Computed values

When Li2PtH4 (I4/mmm) is calculated with r2SCAN, the calculated VBM–CBM gap is 2.26 eV.

We ran PBE on a (11-20) film of CdHgTe2 (about 7 Å thick ({110} on the underlying cubic axes), with Se for the outermost Te) and found that its calculated VBM–CBM gap is 0.77 eV.

We ran HSE06 on an atomically thin sheet of Mo3WS4Se4 (R3m, rhombohedral) (thickness of 2 layers) and found that its calculated VBM–CBM gap is 1.36 eV.

We ran r2SCAN on Bi3SbAsO4Cl (P1, triclinic) and found that its calculated VBM–CBM gap is 1.22 eV.

Measurements on Rh (Fm-3m) find a band gap of 0 eV (a metal, no gap). When hcp Rh is calculated with optB88-vdW, the calculated VBM–CBM gap is 0.00 eV.

We ran HSE06@PBE on a (1 0 0) slab of ordered Ge0.25Si0.75 (C2/m, monoclinic) (12.7 Å thick hydrogen-passivated film) and found that its calculated VBM–CBM gap is 1.44 eV.

When V3Si (Pm-3n) is measured, the band gap is 0 eV (a metal, no gap). We ran PBEsol on A15 V3Si and found that its calculated VBM–CBM gap is 0.00 eV.

We ran LDA on a film with its surfaces parallel to the (001) planes of PaC2 (ca. 9 Å thick, outermost carbon exchanged for germanium) and found that its calculated VBM–CBM gap is 0.00 eV.

We ran LDA on MgCdZn4O6 (Cm, monoclinic) and found that its calculated VBM–CBM gap is 0.81 eV.

We ran HSE06@PBE on CdMg3Se2Te2 (Cmm2, orthorhombic) and found that its calculated VBM–CBM gap is 2.24 eV.

In the lab, In2S3 (I41/amd) shows a band gap of 2.1 eV. When epsilon-In2S3 is calculated with PBEsol, the calculated VBM–CBM gap is 0.45 eV.

We ran HSE06@PBE on Li2GeWO6 (R-3, rhombohedral) and found that its calculated VBM–CBM gap is 4.27 eV.

As measured, ZnSnP2 (I-42d) has a band gap of 1.45 eV (298 K). We ran HSE06@PBE on chalcopyrite ZnSnP2 (I-42d) and found that its calculated VBM–CBM gap is 1.67 eV.

We ran PBEsol on ZrW6 (Fmmm, orthorhombic) and found that its calculated VBM–CBM gap is 0.00 eV.

We ran GLLB-SC on Ga3InP3As (P1, triclinic) and found that its calculated VBM–CBM gap is 1.77 eV.

We ran PBEsol on the (111) surface of vacancy-ordered double perovskite Rb2SnBr6 (Fm-3m) (18.4 Å film) and found that its calculated VBM–CBM gap is 1.30 eV.

When bulk Bi2O3 (α, monoclinic, P21/c) is measured, the band gap is 2.8 eV. When a (0 1 0) slab of α-Bi2O3 (P2_1/c, monoclinic) (8.1 Å thick film) is calculated with HSE06@PBE, the calculated VBM–CBM gap is 3.47 eV.

When Cd2H3F (Pn-3m, cubic) is calculated with PBEsol, the calculated VBM–CBM gap is 0.00 eV.

When an atomically thin sheet of Bi2Sb2Te3Se3 is calculated with LAK, the calculated VBM–CBM gap is 0.78 eV.

We ran HSE06@PBE on PbAs2O6 (P-31m, trigonal) and found that its calculated VBM–CBM gap is 3.29 eV.

When a film with its surfaces parallel to the (11-20) planes of ZnSiPAs (approximately 8 Å thick, indexed in the ordered unit cell, with Bi on the outermost As sites) is calculated with optB86b-vdW (remark: doubtful: the gap is so narrow that the bands may be crossed or inverted), the calculated VBM–CBM gap is 0.07 eV.

As measured, bulk Rh2O3 (I, R-3c) has a band gap of 1.4 eV. We ran WC on the (0001) surface of Rh2O3 (R-3c) (7.0 Å film) and found that its calculated VBM–CBM gap is 0.28 eV.

When the (110) surface of Li2ClF (P4/mmm) (7.1 Å film) is calculated with LDA (remark: doubtful: the cells may differ in a second way, such as a distortion that only some of them made, so their differences needn't come from the stated change), the calculated VBM–CBM gap is 6.23 eV.

We ran HSE06 on a (11-20) slab of Ga2AlAs2Sb (P3m1, trigonal) (8.2 Å thick film) and found that its calculated VBM–CBM gap is 1.52 eV.